- the aqueous cleavage of the Si-N bond of Si(NHSiH3)2(OH)-NHSiH3 (a cluster model of silicon nitride) by H2SO4, 3 further explicit waters, etchant at 1 mol/L, its parts already together, an alternative to the lowest path found, associative path: ωB97M-V/SMD//B3LYP-D4 (remark: this method missed its lab check; ωB97M-V's Si-N barriers are far below those from measured etch rates) effective activation Gibbs energy at 25 °C (maximum rise above the lowest preceding minimum, reactants included) 23.0 kJ/mol
- the aqueous cleavage of the Sn-N bond of Sn(OH)3-NHSn(OH)3 (a cluster model of the oxidised surface of a nitride of Sn) by HCl, 3 further explicit waters, etchant at 1 mol/L, its parts already together, a path on which the metal first binds the new group: PBE0-D3(BJ)/SMD//B3LYP-D4 (remark: this method missed its lab check; the metal has fewer neighbors than in many solids, so may react far more easily than its film; the metal may hold too few waters; ωB97M-V's barriers on metals are below measured ones; forms with a further bridge, which can be much lower, were left out) effective activation Gibbs energy at 25 °C (maximum rise above the lowest preceding minimum, reactants included) 51.2 kJ/mol, log10 of the pseudo-first-order Eyring rate constant per bond in s⁻¹ at 25 °C and 1 mol/L preassociated etchant 3.8
- B-N bond breaking by HF(aq) in SiBN modeled as a B(OH)₂-NHSiH₃ cluster, associative pathway, 3 additional explicit waters, etchant concentration 1 mol/L: ωB97M-V/SMD//B3LYP-D4 (remark: this method missed its lab check) effective activation Gibbs energy at 25 °C (maximum rise above the lowest preceding minimum, reactants included) 72.1 kJ/mol, log10 of the reaction rate per bond in 1/s from the Eyring equation at 25 °C with 1 M etchant 0.2, log10 of the bimolecular Eyring rate constant per bond (L mol⁻¹ s⁻¹, 25 °C, dilute limit) 0.2
- NH₂O⁻-mediated Si–Ge bond scission in the SiGe model cluster SiH₂(GeH₃)-GeH₃ in water, associative pathway, 3 additional explicit waters, etchant concentration 1 mol/L: ωB97M-V/SMD//B3LYP-D4 (remark: this method missed its lab check; ωB97M-V's barriers for Ge and SiGe are far above those from measured etch rates) effective activation Gibbs energy at 25 °C (maximum rise above the lowest preceding minimum, reactants included) 53.9 kJ/mol, log10 of the reaction rate per bond in 1/s from the Eyring equation at 25 °C with 1 M etchant 3.4, log10 of the bimolecular Eyring rate constant per bond (L mol⁻¹ s⁻¹, 25 °C, dilute limit) 3.4
- hydrolysis of the Si–O bond of SiF₃-OH in aqueous solution, microsolvated by 3 additional waters, in pure water, associative channel: ωB97M-V/SMD//B3LYP-D4 (remark: this method missed its lab check) effective activation Gibbs energy at 25 °C (maximum rise above the lowest preceding minimum, reactants included) 20.4 kJ/mol, per-bond log10 TST rate (rate in s⁻¹) in water alone at T = 25 °C 9.2
- Ga-Sb bond breaking by HF(aq) in GaSb modeled as a GaCl₂(H₂O)-SbH₂ cluster, 3 additional explicit water molecules, 1 M etchant, pathway in which the metal first binds the incoming group: r²SCAN-D4/SMD//B3LYP-D4 (remark: this method missed its lab check; the metal has fewer neighbors than in many solids, so may react far more easily than its film; the metal may hold too few waters; ωB97M-V's barriers on metals are below measured ones) effective activation Gibbs energy at 25 °C (maximum rise above the lowest preceding minimum, reactants included) 72.7 kJ/mol, log10 of the reaction rate per bond in 1/s from the Eyring equation at 25 °C with 1 M etchant 0.0
- Si–O bond cleavage in SiF₃-OSiH₃ (SiO₂ cluster model) by HF with acetic acid in aqueous solution, associative alternative to the most favorable pathway found, 1 M etchant as a preformed complex, 3 added explicit waters: ωB97M-V/C-PCM//B3LYP-D4 (remark: this method missed its lab check) effective activation Gibbs energy at 25 °C (maximum rise above the lowest preceding minimum, reactants included) 38.7 kJ/mol
- aqueous oxidation of the Si-H bond of Si(SiH3)3-H (a cluster model of silicon) by H2O2 with H3O⁺, +3 explicit H2O, [preassociated etchant] = 1 M, one-step oxidation: ωB97M-V/SMD//B3LYP-D4 (remark: this method missed its lab check; probably too high, as this functional overestimates saddles with a long O-O bond) effective activation Gibbs energy at 25 °C (maximum rise above the lowest preceding minimum, reactants included) 141.4 kJ/mol, log10 of the pseudo-first-order Eyring rate constant per bond in s⁻¹ at 25 °C and 1 mol/L preassociated etchant -12.0